CCSD(T)//ωB97X-D3(BJ) run on the gas-phase ion-pair formation e⁻ + BCl3(NHMe2) → BCl2(NHMe2)⁺ + Cl⁻ + e⁻ (remark: not checked against measurements) finished: thermochemical onset at 0 K = 6.68 eV
DD-r2SCAN run on Si-I, Va_Si–C_Si center, net spin 1 μB at charge -1 and 0 μB at charge -2 (remark: the spin is unsure; a lower electronic state was found; such values missed their lab check) finished: emission FWHM at 0 K for hole capture in charge state -2 = 0.08 eV
scalar-relativistic r2SCAN run on an isolated pair of neutral P and Re atoms, lowest electronic state found, relative to the separate atoms (remark: not checked against measurements; lacks spin-orbit coupling, which matters here) finished: V(r = 1.5 Å) = 8.648 eV, V(r = 1.6 Å) = 3.244 eV, V(r = 1.8 Å) = -2.083 eV, V(r = 2 Å) = -3.412 eV
r2SCAN+rVV10 on rescaled rev-vdW-DF2 geometries run on Mn in place of one Ir atom in the top plane of the Ir(111) surface (remark: the same calculation in rev-vdW-DF2 missed its lab check on pure metals) finished: E_sub (vs. free Mn atom and solid Ir) = -4.60 eV, E_segr from a like site at 4.4 Å depth to this site (negative if exothermic) = -0.26 eV